Simulation summary

Calculations on wurtzite ZnS containing 41.7 at.% magnesium relative to total cations (0 GPa, Zn28Mg20S48 quasirandom supercell, single configuration) with LDA (remark: not checked against measurements) yield a longitudinal wave velocity along the c axis at constant electric displacement of 6.15 km s⁻¹.
Calculations on wurtzite Al0.67Sc0.33N with Ca on 4.17% of the cation sites and Hf on 4.17% of the cation sites (stress-free, one quasi-random Al28Sc16Hf2Ca2N48 cell) with r2SCAN+rVV10 yield a longitudinal wave velocity along the c axis at constant electric displacement of 8.10 km s⁻¹.
Calculations on wurtzite ZnO with Sc on 12.5% of the cation sites and compensating vacancies on 6.25% of the cation sites (stress-free, one quasi-random Zn39Sc6O48 cell) with HSE06 (remark: not checked against measurements) yield a longitudinal wave velocity along the c axis at constant electric displacement of 5.82 km s⁻¹.
Calculations on wurtzite ZnS with Mg on 16.7% of the cation sites (stress-free, one quasi-random Zn40Mg8S48 cell) with PBEsol (remark: not checked against measurements) yield a longitudinal wave velocity along the c axis at constant electric displacement of 5.95 km s⁻¹.
Calculations on wurtzite ZnO with Li on 4.17% of the cation sites and compensating vacancies on 2.08% of the O sites (stress-free, one quasi-random Zn46Li2O47 cell) with r2SCAN (remark: not checked against measurements) yield a longitudinal wave velocity along the c axis at constant electric displacement of 6.28 km s⁻¹.